| Crystal | Space group | System | Functional | Remark | Result |
|---|---|---|---|---|---|
| the aqueous cleavage of the Si-N bond of Si(NH2)2F-NHSiH3 (a cluster model of silicon nitride) by F⁻ with NH4⁺ | - | 3 further explicit waters, etchant at 1 mol/L, its parts already together, associative path | r²SCAN-D4/SMD//B3LYP-D4 | this method missed its lab check; probably overstates the barrier, as another protonated group would leave first; ωB97M-V's Si-N barriers are far below those from measured etch rates | Gibbs energy barrier at 25 °C (largest rise from the reactants or any minimum reached first, even off the path) 39.4 kJ/mol; log10 of the Eyring rate per bond in s⁻¹ (25 °C, 1 mol/L of preassociated etchant) 5.9 |
| gas-phase dissociative ionization e⁻ + Zr(OEt) → Zr + OEt⁺ (rearranged) + 2 e⁻ | - | - | PBE0-D3(BJ)//ωB97X-D3(BJ) | not checked against measurements; an atom's spin-orbit lowering may be too small | thermochemical threshold energy at 0 K 11.10 eV |
| Σ83 (119)[1-10] symmetric tilt grain boundary in fluorite CoSi2 | - | - | GGA-PBEsol | not checked against measurements; may include another fault beside the boundary; a lower structure may exist | grain boundary energy 1.077 J/m² |
| MoP | P6̄m2, No. 187 | freestanding 0.8 nm (0001) film, atomic layers: 5, termination: P on both faces | PBEsol on rescaled r²SCAN geometries | - | density of states at the Fermi level 1.09 states/(eV atom) |
| InP:Te (F-43m, N_Te = 3.1×10²⁰ cm⁻³, 1.56% of P sites) | - | without spin-orbit coupling, r2SCAN+rVV10 cell size and shape kept as before doping, periodically spaced neutral dopants | LAK on r²SCAN geometries | not checked against measurements; the sampled k-points may miss some valleys | Fermi level above the conduction band edge (undoped host with as many electrons in jellium) 0.728 eV |
| 4H-SiC | - | Si vacancy defect adjacent to a F substitutional on C, on the hexagonal site of C and the quasi-cubic site of Si, magnetic moment 0 μB at charge -1 and 1 μB at charge -2, metastable configuration at charge -2 | DD-r²SCAN | a lower electronic state was found; other motions may carry the capture; such barriers missed their lab check, and real ones can be far lower | Marcus capture barrier (hole capture at charge -2) 1.88 eV |
| (213̄0)-oriented 180° domain wall in ZnSe with the wurtzite structure | - | IDB* inversion domain boundary, kinks every 2½ unit cells, wall step by motion of these kinks | HSE06 on r²SCAN+rVV10 geometries | not checked against measurements | wall energy 141 mJ/m²; barrier for the whole wall to move one step 78.2 mJ/m² |
| gas-phase reaction MgCl(OH) → MgCl + OH | - | - | a collision-limit estimate on r²SCAN-D4//PBE0-D3(BJ) | not checked against measurements | log10 of an upper bound on the high-pressure rate constant in s⁻¹ (200 °C) -30.9; log10 of an upper bound on the high-pressure rate constant in s⁻¹ (300 °C) -22.6; log10 of an upper bound on the high-pressure rate constant in s⁻¹ (400 °C) -16.8 |